DFT results

When a free-standing (-111) film of 6 cation layers cut from monoclinic (P21/c) ZrO2 (bare, doped with 1 Ce for Zr per 44 Å² cell, dopants in the second cation layer) is calculated with r2SCAN+rVV10 (remark: not checked against measurements), the dopant solution energy per Ce atom, fluorite CeO2 consumed and monoclinic ZrO2 released is 0.814 eV per Ce and the change in the vacuum level difference across the slab relative to the undoped slab (surface closer to the dopants minus surface farther away) is -0.02 eV.